According to MACE-MPA-0 (machine-learned potential), rhombohedral MgHgSe2 in R3m, no. 160 has a lowest Γ-point phonon frequency excluding acoustic modes (imaginary reported as negative) of 36.75 cm-1.

At the GFN1-xTB (tight binding) level, hexagonal Mo3SnS8 in P-6m2, no. 187 (remark: doubtful: it relaxed to a cell whose proportions differ from the given one's by over 8%) shows a lowest Γ-point phonon frequency excluding acoustic modes (imaginary reported as negative) of 11.67 cm-1.

At the PET-OMat-S (machine-learned potential) level, cubic MnFeGa4O8 in F-43m, no. 216 (remark: not the ground state) shows a lowest Γ-point phonon frequency excluding acoustic modes (imaginary reported as negative) of 126.2 cm-1.

At the PBE+D3 level, BC2N in Pmm2 (+4.5% uniaxial strain along [010]) shows a lowest Γ-point phonon frequency excluding acoustic modes (imaginary reported as negative) of 533.2 cm-1 and an ε_∞ (isotropic average) of 6.072.

According to DFT-LDA, trigonal tantalum disulfide in P-3m1, no. 164 (in the HfS2 lattice) has a lowest Γ-point phonon frequency excluding acoustic modes (imaginary reported as negative) of 139.8 cm-1.

At the r2SCAN meta-GGA level, Ba2IrO4 in I4/mmm shows a lowest Γ-point phonon frequency excluding acoustic modes (imaginary reported as negative) of 95.65 cm-1.

At the DFT (PBE) level, L10 MnGa in P4/mmm, no. 123 shows a lowest Γ-point phonon frequency excluding acoustic modes (imaginary reported as negative) of 148.2 cm-1.

At the PW91 level, cubic Au4NF in P-43m, no. 215 (pressurized to 5 GPa) shows a lowest Γ-point phonon frequency excluding acoustic modes (imaginary reported as negative) of 22.06 cm-1.

At the r2SCAN meta-GGA level, monoclinic In2GaAlP4 in Cm, no. 8 ((001) in-plane biaxial strain of -3%) shows a lowest Γ-point phonon frequency excluding acoustic modes (imaginary reported as negative) of 53.57 cm-1, an ε_∞ (isotropic average) of 8.889 and a zero-frequency electronic refractive index (directional average) of 2.981.

At the DFT (PBEsol) level, elpasolite Cs2NaLaCl6 in Fm-3m shows a lowest Γ-point phonon frequency excluding acoustic modes (imaginary reported as negative) of -35.04 cm-1, an ε_∞ (isotropic average) of 2.798, a zero-frequency electronic refractive index (directional average) of 1.673 and a Δn (n_e − n_o) of 0.000.

According to DFT-LDA, trigonal Cd3S2Se in P3m1, no. 156 has a lowest Γ-point phonon frequency excluding acoustic modes (imaginary reported as negative) of 33.15 cm-1.

At the DFT-LDA level, trigonal tin dioxide in P3221, no. 154 shows a lowest Γ-point phonon frequency excluding acoustic modes (imaginary reported as negative) of 106.2 cm-1, an ε_∞ (isotropic average) of 4.448 and a zero-frequency electronic refractive index (directional average) of 2.109. In experiments on SnO2 (P42/mnm), the refractive index is 2 (at 589 nm). In experiments on SnO2 (rutile, P42/mnm), the electronic permittivity is 4 (directional average).